Computed values

## hafnium tantalum silicide (Hf$_6$TaSi$_7$) in No. 12
DFT (PBE) results
average DOS within approximately ±0.4 eV of the Fermi level: 0.347 states/eV per atom

## spinel ZnNi$_2$O$_4$, no spin
DFT (PBE) results
remark: doubtful
average DOS within approximately ±0.4 eV of the Fermi level: 0.834 states/eV per atom